1. Mg2ZnCdHf2O8 [Imm2]: PBEsol ΘD (elastic) 422.1 K
2. triclinic BaPtSe6 [P-1]: PBEsol+SOC calculated min. direct gap 0.566 eV
3. tetragonal BaPt2Zn2 [I4/mmm]: AM05 ΔEf -0.55 eV atom⁻¹
4. tetragonal Cd2ZnSeTe2 [I-4m2]: LDA lowest zone-center optical phonon frequency (negative if imaginary) 40.05 cm⁻¹
5. rhombohedral AuCd2Ga [R3m]: AM05 N(E) within ~0.2 eV of EF 0.339 states/eV per atom, mean carrier speed at the Fermi energy 10.58 10⁵ m/s
6. triclinic Ga3Bi3Te4Se2 [P-1]: MACE-MPA-0 (machine-learned potential) isotropic shear modulus μ (Hill approximation) 16.00 GPa, isotropic Young's modulus in the Voigt–Reuss–Hill (VRH) scheme 40.43 GPa, highest Gamma-point phonon wavenumber of the calculated cell 115.5 cm⁻¹, GaBiTe2–GaBiSe2 mixing energy (R-3m endmembers as reference) 8.302 meV per atom, Poisson's ratio (Hill) 0.263, polycrystalline longitudinal sound velocity 2.705 km/s
7. monoclinic AlIn3PAsSb2 [Cm]: r2SCAN N(E) within ~0.4 eV of EF 0.048 states/eV per atom, highest Gamma-point phonon wavenumber of the calculated cell 329.9 cm⁻¹, In4PAsSb2–Al4PAsSb2 mixing energy (Cm endmembers as reference) 27.28 meV per atom
8. tetragonal Ta4Mo [I4/m]: EAM (force field) B0 205 GPa
9. hexagonal MgLaZn [P-62m]: BEEF-vdW N(E) within ~0.2 eV of EF 0.974 states/eV per atom
10. orthorhombic BaCaIrAgN [Imma], under biaxial strain of -0.5% in the (001) plane: r2SCAN lattice parameter a 7.497 Å, length of lattice vector b 7.579 Å, c 7.841 Å, D_calc 7.328 g/cm³, mean NN distance 2.506 Å, distance from silver to the closest atom in its first coordination shell 3.308 Å
11. tetragonal Na2InGaTe4 [I-42m]: WC volume per atom 35.6 A^3/atom
12. tetragonal Ga2AlBAs4 [P-42m]: LDA mh* (harmonic average over directions) 0.174 m_e, isotropic shear modulus μ (Hill approximation) 52.55 GPa, isotropic Young's modulus in the Voigt–Reuss–Hill (VRH) scheme 131.5 GPa, single-crystal elastic constant C11 142.0 GPa, single-crystal elastic constant C12 62.73 GPa